Calculated properties

formula	space group	functional	result
CsFeO7P2	P21/c	r2SCAN+U	maximum local magnetic moment 4.09 μB; μ0M 0.00 T; energy gain of the FM state over the most stable alternative spin configuration -13 meV per magnetic atom
Ga3H4K4MnO12	P-4	r2SCAN meta-GGA	formation energy per atom -1.65 eV per atom